Calculated properties

DFT-r2SCAN gives interstitial H in amorphous InGaZnO4 of low density (5.53 g/cm³) (mean over O sites bonded to 4 In) (remark: a learned potential made the glass; not checked against measurements) an energy relative to the average O site (charge +1) of 0.18 eV.